{"formula": "amorphous SiO2 with 4.1 OH per nm²", "case": "N atom (in a molecule with no bond to the surface; bonded to 2 H and C; accepting an H bond from O) of intact adsorbed aniline, coverage 0.69 per nm²", "xc": "PBEsol ΔSCF on r2SCAN+rVV10 geometries", "remark": "not checked against measurements; one small patch, and a learned potential made the glass; the surface is metastable, as it has a lower form", "core-level N 1s binding-energy shift (relative to N bonded to 2 H and C in gaseous aniline) [eV]": -0.03}